formula, case, method, smallest ∠(N–Ti–N) [degrees], θ_max(N–Ti–N) [degrees]
gaseous TiCp(NMe2)3⁻, "doublet, anion of: (cyclopentadienyl)tris(dimethylamido)titanium", ωB97X-D3(BJ), 98, 110